Calculated properties

We ran HSE06 hybrid DFT on Pt on Zn's site in MgZn3Se4 (P-43m) (an ordered alloy) and found that its distance from the Pt atom to its nearest neighbour, Se (charge -2) is 2.41 Å and its displacement of the Pt atom from the lattice site (charge -2) is 1.07 Å.